crystal; system; method; remark; result
the intrinsic stacking fault on (111) in a random zinc-blende Ga0.25Al0.75Sb alloy; without segregation; HSE06 on r2SCAN geometries; the same calculation in r2SCAN missed its lab check; fault energy γ 29.7 mJ/m²
amorphous SiO2 with 4.1 OH per nm²; "reaction [C4H7O2]* + Mo(CO)6 → [C4H7O2]Mo(CO)5* + CO at a full inhibitor layer of butanoic acid (bound by nPrCOOH + OH* → C4H7O2* + H2O; 3.4 per nm²), 1.45 nm² cell"; HSE06-D3(BJ)//r2SCAN+rVV10; "not checked against measurements; an unconfirmed saddle; one patch of a glass that a learned potential made; the slab has a lower form"; "apparent barrier (transition state vs. separated reactants) 0.46 eV; activation barrier from the adsorbed state 1.04 eV"
loss of one H atom from adsorbed CCH2CH2C to the Ru(0001) surface, leaving CCH2CHC* and H*; -; harmonic transition-state theory on r2SCAN+rVV10//rev-vdW-DF2; the same calculation in rev-vdW-DF2 missed its lab check on barriers; "log10 of the forward rate coefficient in s⁻¹ at 200 °C 9.3; log10 of the forward rate coefficient in s⁻¹ at 300 °C 9.9; log10 of the forward rate coefficient in s⁻¹ at 400 °C 10.3; 300 °C reverse rate constant per site at unit coverages, log10(k/s⁻¹) 6.5"
Si(111), with one H on each top Si atom; etch step (*Si)3Si• + SF6(g) → (*Si)3SiF + SF5(g) (the dangling bond taking F from SF6), 1.15 nm² cell; rev-vdW-DF2//r2SCAN+rVV10; not checked against measurements; "energy change on adsorption of the intact reactant (negative if bound) -0.18 eV; overall reaction energy (isolated reactants to isolated products) -1.65 eV; E(adsorbed products) − E(separated reactants) -1.94 eV; desorption energy of the gas-phase product 0.28 eV"
InGaZnO4 (amorphous); "Ga atom (bonded to 4 O; 2.94 Å from the defect) at interstitial H (charge -1; as a hydroxyl; nearest metals Zn at 2.3 Å, Ga at 2.5 Å, Zn at 2.8 Å, Ga at 2.9 Å and Ga at 3.2 Å)"; DFT-r2SCAN; "such values missed their lab check; a learned potential made the glass; it may ionize in a larger cell; metals trap two of the electrons, and in HSE06 such forms are almost never as stable as charge +1; includes a lasting rearrangement of the glass"; "⁷¹Ga NMR quadrupolar coupling parameter C_Q -13.4 MHz; asymmetry parameter of the nuclear quadrupole interaction 0.67"
the reaction SiCl2I* → SiClI* + Cl* on Ni/Si-terminated NiSi(111); -; RPBE//rev-vdW-DF2; "not checked against measurements; the surface itself rearranges; a bond is so stretched that an adsorbate may be little more than its pieces"; reaction energy for separately adsorbed reactants and products -0.61 eV
amorphous In-Ga oxide (In:Ga = 1:1); "In atom (with a share of the trapped electrons; neighbours O at 2.14, 2.16, 2.30, 2.31 and 2.38 Å; nearest metal In at 3.02 Å; 3.11 Å from the defect) at interstitial H (charge -1; as a hydroxyl; nearest metals Ga at 2.4 Å, Ga at 2.4 Å, Ga at 2.6 Å, In at 2.9 Å and In at 3.1 Å)"; HSE06 on r2SCAN geometries; "such values missed their lab check, which had only other elements; a learned potential made the glass; it may ionize in a larger cell; metals trap two of the electrons, and in HSE06 such forms are almost never as stable as charge +1; includes a lasting rearrangement of the glass"; "C_Q (e²qQ/h) of ¹¹⁵In -241 MHz; asymmetry parameter of the nuclear quadrupole interaction 0.55"
reaction acac* → CH3CCHC(CH3)O* + O* on Al-terminated θ-CuAl2(001); acac: acetylacetonate; rev-vdW-DF2; -; "r(C···O) of the scissile bond in the transition structure 1.92 Å; imaginary frequency of the transition state (magnitude, rigid slab) 250 cm⁻¹; net Bader charge of the adsorbate at the transition state -2.61 e; ZPE difference between transition state and initial state -0.04 eV"